Calculated properties

formula, space group, case, theory, remark, result
"indium zinc oxide (amorphous, 1 In per 1 Zn)", -, "Zn atom (bonded to 4 O; 2.31 Å from the defect) at interstitial H (charge +1; as a hydroxyl; nearest metals Zn at 2.3 Å, Zn at 2.3 Å, Zn at 2.6 Å, Zn at 2.9 Å and In at 3.0 Å)", DFT (r2SCAN), "not checked against measurements; a learned potential made the glass; without the cell's charged background, about 0.2 eV higher per unit of positive charge; with the core hole its sign may differ", Zn 1s BE shift (initial state only) vs. mean Zn BE of the defect-free film 0.26 eV; initial-state Zn 1s core-level shift (CLS) from the same atom's binding energy in the pristine structure 0.23 eV
amorphous InGaZnO4 quenched at 270 K/ps, -, "O atom (neighbours Zn at 1.90 Å (which has 4 O), In at 2.00 Å (3 O), In at 2.07 Å (5 O); 3.54 Å from the defect) at an O vacancy holding one H (charge 0; as H on metal; the missing O was bonded to 1 In and 3 Zn; nearest metals Zn at 1.9 Å, Zn at 2.1 Å, Zn at 2.3 Å, In at 2.5 Å and Ga at 3.7 Å)", DFT (r2SCAN), not checked against measurements; a learned potential made the glass; the structure isn't a minimum in HSE06; this form is never the stable one in HSE06, oxygen-17 isotropic hyperfine coupling (HFC) -51.8 MHz; oxygen-17 principal hyperfine parameter A of smallest magnitude -39.7 MHz; ¹⁷O hyperfine tensor eigenvalue of second-largest magnitude -40.7 MHz; ¹⁷O hyperfine principal value (largest in magnitude) -74.9 MHz
amorphous In-Ga-Zn oxide (In:Ga:Zn = 2:1:3), -, "In atom (with a share of the trapped electrons; neighbours O at 2.10, 2.10 and 2.38 Å; nearest metal Zn at 2.64 Å; 1.61 Å from the defect) at an O vacancy (charge 0; the missing O was bonded to 2 In and 2 Zn; nearest metals In at 1.6 Å, Zn at 1.8 Å, In at 2.3 Å, Zn at 2.5 Å and Zn at 3.4 Å)", DFT (r2SCAN), a learned potential made the glass, n_s(defect) − n_s(no defect) within the same atom's sphere 0.15
"thermal ALD of RuAl on Al/Ru-terminated RuAl(110) from Ru(tmm)(CO)3, then Al(CH3)3", -, "doses: 10 Pa for 2 s then 100 Pa for 10 s, with 5 s purges, tmm: trimethylenemethane", a mean-field microkinetic model on rev-vdW-DF2 (worse than guessing on published processes), "this model missed its lab check; the model has no sink for the precursor's carbon, so any that stays limits growth; no growth of RuAl, with solid C favoured; that may be false, as this functional puts deposition too far uphill; not yet steady", net Al gain per ALD cycle at a substrate temperature of 100 °C 0.016 atoms/nm²; net Ru gain per ALD cycle at a substrate temperature of 100 °C 0.00 atoms/nm²
monoclinic HfO2, "P21/c, no. 14", "N incorporated on the O sublattice neighboring Ta incorporated on the Hf sublattice, oxygen site having 3 hafnium neighbours, mean distance 2.08 Å, excess of spin-up over spin-down worth 0 μB at charge +2 and 1 μB at charge +1", DFT (r2SCAN), one charge is never the lowest (negative U); one vibration describes it poorly; such values missed their lab check, "effective phonon energy ħΩ in charge state +2, along the +2/+1 configuration coordinate 61 meV; Huang–Rhys factor S for relaxation in charge state +1 from the geometry of charge state +2 94; effective phonon energy ħΩ in charge state +1, along the +2/+1 configuration coordinate 38 meV"
cubic Sc2O3, Ia-3, "Al on Sc's site, charge -1, C1 but nearly S6 symmetry", RPBE at r²SCAN's lattice, -, average Al–O bond length over 5 bonds to the defect Al 1.964 Å
Nb4N3, I4/mmm, "La migration by the vacancy mechanism, on Nb's site, paired with a vacancy of Nb", RPBE on r²SCAN geometries, not checked against measurements; activation energies built on it missed their lab check, "in-plane migration barrier, (001) plane 3.09 eV; upper-bound activation energy for migration in three dimensions 4.29 eV; peak energy of the highest impurity–vacancy exchange step, measured from the most strongly bound impurity–vacancy pair 2.82 eV"
C out-diffusion at the Mo(100) surface, -, "1.3 C/nm², subsurface (≤ 2.15 Å deep) → surface, most stable site of each", r²SCAN+rVV10 on rescaled rev-vdW-DF2 geometries, the same calculation in rev-vdW-DF2 missed its lab check, "E_a (overall, without ZPE) 2.26 eV"
oxygen vacancy near the a-La2O3/a-HfO2 interface, -, "0.4 Å deep in a-HfO2 from interface 2, bonded to 3 Hf and 1 La, for E_F at the valence band edge of a-La2O3 and O2 molecules as the reservoir", HISS, one site in one model; not converged with the cell's size; a lower structure may be missing; not checked against measurements, formation energy of the +2 charge state -1.60 eV
hafnon (HfSiO4), -, "Ti incorporated on the Hf sublattice, charge -2, spin 1, about Cs symmetry, nucleus: Hf with 8 O at 2.06 to 2.36 Å, 3.51 Å from the atom with the most spin", PBEsol on HSE06 geometries, -, net unpaired spin inside the atomic Voronoi polyhedron 0.009 electrons
(101)-oriented alpha-cristobalite SiO2 with 4.9 Q3 Si-OH surface sites per nm², -, "band of the O-H stretch of hydrogen-bonded OH bonded to Si (one mode per cell) at the reacting site after the step O-H* + Hf(MeCp)2Me(OMe) → O-Hf(MeCp)2Me* + MeOH, cell area 1.6 nm²", r²SCAN+rVV10, not checked against measurements; the product may have lower forms, "integrated IR absorption intensity per cell, polarised along the surface normal 190 km/mol"
bare Cu(100), -, "C atom (bonded to 3 H and C) of intact adsorbed EtSH, coverage 0.99 per nm²", r²SCAN on r²SCAN+rVV10 geometries, the hole is probably overscreened in this small cell, Bader charge of C with the core hole (hole charge included) -1.09 e; increase in the adsorbate's Bader electron population with the core hole (an overestimate of the charge transfer) 0.47
"Si(100)-(2×1), with one H on each dimer atom, after adding 5.1 HF per nm²", -, "one impact of a neutral 25 eV Ar atom, normally incident, aimed 1.55 Å from F at height 0.4 Å and 1.44 Å from Si at depth 0.5 Å, substrate temperature 0 K, depths relative to the highest substrate atom, negative above it", r²SCAN molecular dynamics, "one trajectory, not a mean", change in potential energy ΔU at t = 1.2 fs -0.02 eV; change in potential energy ΔU at t = 7.1 fs 0.11 eV; change in potential energy ΔU at t = 13 fs 1.08 eV; change in potential energy ΔU at t = 19 fs 3.62 eV; change in potential energy ΔU at t = 21.5 fs 4.23 eV; change in potential energy ΔU at t = 25.4 fs 4.21 eV
reaction Ni(CH3NC(CH3)NCH2)(Me-amd)* → Ni(Me-amd)* + CH3NC(CH3)NCH2* on Al-terminated NiAl(100), -, "Me-amd: N,N'-dimethylacetamidinate", r²SCAN+rVV10//rev-vdW-DF2, this method puts whole depositions too far uphill, "surface reaction energy ΔE, each adsorbate in its own cell -0.49 eV"
bare (0001)-oriented β-Si3N4 surface, -, "surface N atom (bonded to 2 Si, and to C of the adsorbate; 0.3 Å below the adsorbate-free surface's top heavy atom) beside intact adsorbed hexafluorobutadiene, adsorbed at an areal density of 0.67/nm²", r²SCAN on r²SCAN+rVV10 geometries, "the surface is metastable, as it has a lower form; at best metastable, as a reacted form is lower", atoms-in-molecules (AIM) charge on N in the ground state -1.89 e; Bader charge of N with the core hole (hole charge included) -1.51 e
diamond-cubic Ge, Fd-3m, "C on Ge's site next to a vacancy of Ge, at the measured lattice, charge -3, spin 1/2, about Cs symmetry, nucleus: Ge with 4 Ge at 2.45 to 2.46 Å, 5.81 Å from the atom with the most spin", hybrid DFT (HSE06), the isotropic part lacks core polarization, a_iso(⁷³Ge) -2.23 MHz; ⁷³Ge axial hyperfine parameter b (defined by A∥ = a + 2b) -0.79 MHz
amorphous In-Ga-Zn oxide (In:Ga:Zn = 2:3:1), -, "O atom (bonded to 1 In and 2 Ga at 1.81 to 2.09 Å), defect-free, quenched sample 6", LAK on r²SCAN geometries, such values missed their lab check; a learned potential made the glass, ¹⁷O NMR quadrupolar coupling parameter C_Q 4.08 MHz
uncovered (111) face of CoSi2 with a terminal silicon–cobalt–silicon trilayer, -, "O atom (bonded to C; one of 7 alike) of intact adsorbed Co2(CO)8, adsorbed at an areal density of 0.91/nm²", r²SCAN on r²SCAN+rVV10 geometries, "at best metastable, as a reacted form is lower; a charge-transfer final state, so the main line may lie higher", Bader charge of O with the core hole (hole charge included) -0.72 e; increase in the adsorbate's Bader electron population with the core hole (an overestimate of the charge transfer) 0.87
monoclinic ZrO2, -, "Nb incorporated on the Zr sublattice neighboring an O vacancy defect, charge -2, spin 1/2, on the O site with 4 Zr at a mean 2.21 Å, about C1 symmetry, nucleus: O with 3 Zr at 2.04 to 2.17 Å, 3.55 Å from the atom with the most spin", hybrid DFT (HSE06), "the sign means little, as η is near 1", oxygen-17 quadrupole coupling constant (QCC) 0.82 MHz; η 0.95
monoclinic Hf0.5Zr0.5O2 of space group P21/c doped with Sc at a 3.12% cation-site fraction and F at a 1.56% anion-site fraction, -, "fully relaxed, single Zr16Hf15ScO63F SQS", DFT (r2SCAN), not checked against measurements, shortest lattice parameter of the pseudocubic cell 5.138 Å; b_pc (a_pc ≤ b_pc ≤ c_pc) 5.198 Å; longest pseudocubic lattice parameter 5.316 Å
Cl substituting for Si at the coincidence interface of B20 CoSi(001) with TiN(001), -, "Si replaced by a solute atom 0.8 Å from the interface, coverage one solute per 0.77 nm², 4 and 9 surface cells matched, relative rotation 0°, TiN strained -2.4% and -2.4%", DFT (r2SCAN), "not checked against measurements; an idealized interface, with no sites tried inside the TiN; r2SCAN probably overstates its magnetism; the host has moments that may be an artifact; the interface was relaxed in a higher electronic state", segregation energy from substitutional solution in the CoSi bulk (negative when the solute is bound) -3.22 eV
"Zn+Mo co-substituted rocksalt AlN (cation-site fractions: 25% Zn, 8.33% Mo)", -, "fully relaxed, single Al32Zn12Mo4N48 SQS", DFT (r2SCAN), "the same calculation in r2SCAN+rVV10 missed its lab check; an electronic state is unsure; a structure has almost no gap, so the k-mesh may be too coarse", "energy difference from the wurtzite phase, E − E_wurtzite 355.1 meV per formula unit"
isolated platinum adatom on the (110) surface of tungsten subjected to 3% tensile biaxial strain, -, -, r²SCAN+rVV10, this method missed its lab check on metal adatoms, "E_ads (vs. isolated atom, negative = bound) -6.987 eV"
near-interface In_As in the HfO2/In-terminated InAs(001) system, -, "5.0 Å into the InAs from interface 2, the lower cation-terminated (001) face of InAs against HfO2, at a site bonded to 4 In", TASK, one site in one model; the same calculation in HSE06 missed its lab check, effective correlation energy U for defect charge q = +1 0.35 eV; effective correlation energy U for defect charge q = 0 0.28 eV; effective correlation energy U for defect charge q = -1 0.35 eV
"fluorinated bixbyite In2O3(111), with 3.4 F per nm²", -, "ligand transfer F* + Al(CH3)3 → CH3* + AlF(CH3)2, which hands CH3 to a top In atom (originally bonded to 3 O and 3 F; already with 2 CH3 in place of as many F; already 2.7 Å from its original site), 1.78 nm² cell", HSE06-D3(BJ)//r²SCAN+rVV10, not checked against measurements; the reagent may bind far more strongly at the surface's O, adsorption energy before reaction (negative if bound) -2.01 eV
MoSSe (Se-Mo-S upward) sliding atop MoSSe (S-Mo-Se upward) from AbA BcB to AbA CaC stacking, -, "biaxial strain of -2%, stacking sequence read from the bottom up, capital letters denote anions", optB86b-vdW, not checked against measurements; sensitive to the choice of valence shells, shear domain wall energy (Frenkel-Kontorova model) 0.906 eV/nm; tensile DW energy (FK model) 1.446 eV/nm; tensile domain wall width (Frenkel-Kontorova model) 7.10 nm
zinc-blende InP, F-43m, "C on P's site next to P on In's site, charge +1, C3v symmetry, local vibrational mode: the 7th highest of 8 found about its light atoms, in a phonon gap", DFT (r2SCAN), further local modes may be missing, mode kinetic energy fraction on In at 2.38 Å from the defect C atom (lower value of 2 such neighbors) 0.02; angular deviation from ⟨111⟩ of the motion of the phosphorus atom in the defect 15 °
gaseous Y(ptac)3(bipy), -, "from a hypothetical P-1 polymorph, 2 formula units per primitive cell, isotypic with the Er analogue", rev-vdW-DF2, -, permanent electric dipole moment (μ) 13.67 D; ⟨Y–O⟩ 2.314 Å; ⟨Y–N⟩ 2.548 Å
"aqueous conversion of [TeO(C2H5NO2)(OH)2] (seesaw, singlet, ligand bound by 1 carboxyl O, protonated at amine N) to [TeO(C2H4NO2)(OH)] (seesaw, singlet, ligand bound by 1 amine N and 1 carboxyl O)", -, "balanced by liquid water; ligand, in any protonation state: glycinate", LC-ωPBE-D3(BJ)/SMD//B3LYP-D4 with no outer waters, not checked against measurements, "standard Gibbs energy change (ΔG°, 25 °C) 20.0 kJ/mol"
IrCp(CO)2 adsorbed on Ir(111) precovered with 7.4 O per nm², -, 1.61 nm² cell, rev-vdW-DF2, "this method missed its lab check on clean surfaces; an adsorbate's ring lies on the surface, and has nearly left its metal; it binds differently on the clean surface", ΔE_ads relative to the clean surface (positive = weaker adsorption) 1.22 eV
clean Al(111) surface, -, "surface Al atom (bonded to 7 Al, and to O and C of the adsorbate; 0.3 Å above the adsorbate-free surface's top heavy atom) beside reacted CO2 (split into O (on Al) and CO (on Al)), adsorbed at an areal density of 0.91/nm²", r²SCAN on r²SCAN+rVV10 geometries, other products may be lower, atoms-in-molecules (AIM) charge on Al in the ground state 1.21 e; Bader charge of Al with the core hole (hole charge included) 0.24 e
C, "Fd-3m, no. 227", "substitutional B neighboring substitutional B, charge -1, spin 1/2, about D3d symmetry, nucleus: C with 4 C at 1.54 Å, 4.25 Å from the atom with the most spin, mean of 6 alike", r²SCAN on HSE06 geometries, -, net unpaired spin inside the atomic Voronoi polyhedron 0.002 electrons